Computed values

compound & system & method & remark & solute segregation energy from its most stable site in bulk Mo to the most favourable segregation site (negative for exothermic segregation) [eV] \\
\hline
Σ5 (001) twist bicrystal of bcc Mo with Cl at the interface & solute coverage 1.01 atoms/nm² & DFT-PBEsol & the same calculation in r2SCAN missed its lab check & -1.89 \\